Calculated properties

Ag2 Ga2 Ge1 O6 (C2/m) by r2SCAN meta-GGA => mean Bader charge on silver atoms 0.59 e, mean Bader charge on gallium atoms 1.99 e, mean Bader charge on germanium atoms 2.49 e, mean Bader charge on oxygen atoms -1.27 e
Cu10 Sc1 Y1 (Pmmm) by r2SCAN meta-GGA => 4d-projected electron count per Y site in the occupied bands 2.3, occupied Y 4d band center relative to the Fermi level -2.85 eV, 3d-projected electron count per Sc site in the occupied bands 1.8, occupied Sc 3d band center relative to the Fermi level -2.35 eV, 3d-projected electron count per Cu site in the occupied bands 9.8, occupied Cu 3d band center relative to the Fermi level -3.26 eV
Li5PuO5 (C2/m) by r2SCAN meta-GGA => volume 10.9 A^3/atom
Ba1 In1 Pt2 Sn1 (P4/nmm) by r2SCAN meta-GGA => 5p-projected electron count per Ba site in the occupied bands 6.0, occupied Ba 5p band center relative to the Fermi level -13.46 eV, 5d-projected electron count per Pt site in the occupied bands 9.2, occupied Pt 5d band center relative to the Fermi level -3.05 eV, 5s-projected electron count per In site in the occupied bands 1.4, occupied In 5s band center relative to the Fermi level -5.69 eV